Simulation summary

At the revPBE level, HgSSeZn in #25 (-1.5% (001) biaxial strain) shows a strain energy per atom of 2.177 meV atom⁻¹ and a ⟨σ_∥⟩ (tension positive) of -0.871 GPa.

According to MACE-MPA-0 (machine-learned potential), CuMnSb in #119 (-1% (001) biaxial strain) has a strain energy per atom of 1.042 meV atom⁻¹ and a ⟨σ_∥⟩ (tension positive) of -0.878 GPa.

At the SevenNet-0 (machine-learned potential) level, AlAs3In5N3 in #8 (uniaxially strained by +2.25% along [010]) shows a strain energy per atom of 1.251 meV atom⁻¹ and a uniaxial stress (tension positive) of 0.789 GPa.

At the PBEsol level, BaSrTi2O6 in P4/mmm (+3% biaxial strain in the (001) plane) shows a strain energy per atom of 22.46 meV atom⁻¹ and a ⟨σ_∥⟩ (tension positive) of 9.563 GPa.

At the PET-OMat-S (machine-learned potential) level, 4H-elemental silver (+1.2% (0001) biaxial strain) shows a strain energy per atom of 2.048 meV atom⁻¹ and a ⟨σ_∥⟩ (tension positive) of 1.417 GPa.

At the PET-OMAD-S (machine-learned potential) level, beta-tin Si in I41/amd (+2% biaxial strain in the (001) plane, other dimensions held) shows a strain energy per atom of 9.890 meV atom⁻¹ and a ⟨σ_∥⟩ (tension positive) of 4.963 GPa.

At the MACE-MPA-0+D3(BJ) (machine-learned potential) level, Ge2O8TiZr in #3 (+1.5% biaxial (001) strain at constant perpendicular cell length) shows a strain energy per atom of 6.527 meV atom⁻¹ and a ⟨σ_∥⟩ (tension positive) of 5.633 GPa.

At the PBEsol level, Al4Cu4PdSn in #8 (+1% (001) biaxial strain) shows a strain energy per atom of 1.667 meV atom⁻¹ and a ⟨σ_∥⟩ (tension positive) of 2.016 GPa.

According to r2SCAN, N3NbTa5 in #8 (+2% biaxial (001) strain at constant perpendicular cell length) (remark: doubtful) has a strain energy per atom of 21.77 meV atom⁻¹.

At the PBE+D3(BJ) level, 2H-tin(IV) sulfide (-1.2% (0001) biaxial strain) shows a strain energy per atom of 3.153 meV atom⁻¹ and a ⟨σ_∥⟩ (tension positive) of -1.853 GPa.

At the LDA level, Br3Cl3Cs2Sn2 in #115 (uniaxially strained by +3.6% along [100]) shows a strain energy per atom of 5.773 meV atom⁻¹ and a uniaxial stress (tension positive) of 1.598 GPa.

According to Stillinger-Weber (force field), a sheet of Mo3S4Te2 (uniaxial ε = +0.8% along the shortest lattice translation) has a strain energy per atom of 0.474 meV atom⁻¹ and a uniaxial stress as force per unit width (positive for tension) of 0.615 N/m.

According to PBEsol, SrCaCd4Sb4 in P-3m1 (-1% biaxial strain in the (0001) plane) has a strain energy per atom of 1.893 meV atom⁻¹ and a ⟨σ_∥⟩ (tension positive) of -0.970 GPa.

At the PET-MAD-S 1.6 (machine-learned potential) level, PtGe2 in Pnnm (-2% biaxial strain in the (001) plane) shows a strain energy per atom of 5.086 meV atom⁻¹ and a ⟨σ_∥⟩ (tension positive) of -2.001 GPa.

At the PBE level, AlGaN2 in #156 (uniaxially strained by -1.5% along [0001]) shows a strain energy per atom of 2.662 meV atom⁻¹ and a uniaxial stress (tension positive) of -4.965 GPa.

According to SevenNet-0 (machine-learned potential), La2Y3LuO9 in Cm (-1% biaxial strain in the (100) plane) has a strain energy per atom of 2.104 meV atom⁻¹ and a ⟨σ_∥⟩ (tension positive) of -2.304 GPa.